DFT results

HSE06 predicts that C interstitial near the interface of SiO2 on both c-plane faces of 4H-SiC (model no. 3) (1.3 Å from interface 1 on the amorphous SiO2 side, Si face (0001) of 4H-SiC, q = +2: 1 O + 1 Si bonds, q = -2: 1 O + 2 Si bonds) (remark: one site in one model; one charge is only metastable; includes a wider rearrangement of the stack; this method missed its lab check) has a vertical -2-to--1 level measured from the valence band maximum of 4H-SiC of 2.65 eV, an E(q = -1, geometry of q = -2) − E(q = -1, relaxed geometry) of 0.76 eV and a total mass-weighted displacement, -1/-2 of 1.7 amu^½ Å.